DFT results

At the WC level, a selenium atom occupying a tellurium lattice site (5-fold site) in a sheet of InSbTe2 (1-in-16 replacement) shows a density of states within about 0.4 eV of the Fermi level of 0.297 states/eV per atom.

At the r2SCAN+D3(BJ) level, the (1 0 0) surface plane of Au3InGaSb [P2_1/m, monoclinic] (7.7 Å thick) shows a calculated band gap of 0.00 eV.